{"formula": "KYMnWO6", "sg": "P21", "xc": "HSE06", "computed band gap [eV]": 3.36}
{"formula": "Ag2HgSnTe2S2", "sg": "C2", "xc": "G0W0 with spin-orbit coupling", "computed band gap [eV]": 0.44}